Simulation summary

DD-PBE0 on HSE06 geometries predicts that a Hf_Zr-La_Zr pair in monoclinic ZrO2 (P2_1/c) (spin-1/2 center with charge 0 and roughly C1 symmetry) (remark: a lower, rearranged state exists) has a spin population summed over all Hf atoms of -0.01 electrons, a spin population summed over all La atoms of 0.02 electrons, a spin population summed over all O atoms of 1.01 electrons and a spin population summed over all Zr atoms of -0.01 electrons. r2SCAN on HSE06 geometries gives a W_Hf-Y_Hf pair in monoclinic HfO2 (spin-1/2 center with charge 0 and roughly C1 symmetry) a spin population summed over all Hf atoms of 0.04 electrons, a spin population summed over all O atoms of 0.22 electrons, a spin population summed over all W atoms of 0.74 electrons and a spin population summed over all Y atoms of 0.00 electrons.